1. amorphous InGaZnO4 generated with a cooling rate of 270 K/ps, O atom (of those within 4 Å) whose 1s level changes most at an O vacancy (charge +2): r2SCAN (remark: such values missed their lab check; a learned potential made the glass; some sites aren't minima in HSE06; some sites include a lasting rearrangement of the glass) mean abs(C_Q) of ¹⁷O bonded to 1 In and 2 Ga (6 sites) 5.57 MHz, size of the quadrupole coupling C_Q of ¹⁷O (mean over the 5 sites where it's bonded to 1 In, 1 Ga and 2 Zn) 3.04 MHz